crystal & space group & case & functional & result \\
\hline
C8H5BrO4 & P-1 & - & HSE06 & computed minimum direct energy gap 4.13 eV; computed electronic band gap E_g with SOC included 4.03 eV \\
RbV(SO4)2 & R-3 & - & r2SCAN+U & electron DOS effective mass 4.7 m_e; effective density of states at the conduction band edge at 300 K 2.5e+20 cm⁻³; ΔE to next CB (same spin) 2.00 eV; E_CBM(opposite spin) − E_CBM 1.30 eV; m_h* 6.0 m_e; density-of-states mass m_d* for holes 8.9 m_e \\
Ru6Al5As & Immm & - & r²SCAN & ε_1 at 633 nm 3.1; imaginary dielectric function ε_2(633 nm) 5.2 \\
ordered Sr0.2Ca0.8Se & C2/m & - & r²SCAN & E_g (r2SCAN, no SOC) 2.51 eV \\
BaZnMoF7 & P21/c & - & r2SCAN+U & modulus of the zinc nuclear quadrupole coupling e²Qq/h 11.9 MHz; highest ν_NQR(Zn) 3.50 MHz; EFG tensor eigenvalue V_zz for Mo -1.82 ×10²¹ V/m²; molybdenum electric field gradient (EFG) asymmetry parameter 0.49; modulus of the molybdenum nuclear quadrupole coupling e²Qq/h 0.968 MHz; highest ν_NQR(Mo) 0.278 MHz \\
Sb2Po2S & R-3m & 121Sb Mössbauer spectrum & r2SCAN+rVV10 & chemical isomer shift of antimony with respect to InSb -6.39 mm/s; quadrupole coupling eQV_zz at the Sb site 0.61 mm/s; EFG tensor eigenvalue V_zz for Sb -1.38 ×10²¹ V/m²; antimony electric field gradient (EFG) asymmetry parameter 0.00 \\
Y2Pt4GeSi3 & P-4m2 & - & r²SCAN & average Bader charge of Y 1.82 e; average Bader charge of Pt -1.67 e; average Bader charge of Ge 0.37 e; average Bader charge of Si 0.89 e \\
C17H11IN6 & Cc & - & r2SCAN+rVV10 & C–H nearest-neighbor distance 1.08 Å; C–N nearest-neighbor distance 1.16 Å; H–I nearest-neighbor distance 2.98 Å \\